{"compound": "zincblende gallium monophosphide", "system": "W_Ga center, charge state -1", "method": "HSE", "remark": "from a small supercell, whose images affect the defect strongly", "shortest W–P distance around W (×4) [Å]": 2.33, "spring constant along the W–P axis for each of the 4 nearest P atoms [eV/Å²]": 12.0}